DFT results

With PBEsol, we obtain for a 2D slab of HfSnS4 an E_vac − E_VBM of 6.6 eV. With PBEsol, we obtain for a (11-20) slab of SnPbSSe [P3m1] (film thickness 6.1 Å) (remark: doubtful: the cells may differ in a second way, such as a distortion that only some of them made, so their differences needn't come from the stated change) an E_vac − E_VBM of 4.9 eV. Calculations on a sheet of BiAsN2F2 [C2/c] (1 layer) with HSE06@PBE yield an E_vac − E_VBM of 6.7 eV. With revPBE+D3(BJ), we obtain for a (11-20) slab of In4GaAs2Sb3 [R3m] (film thickness 4.5 Å) an E_vac − E_VBM of 4.9 eV.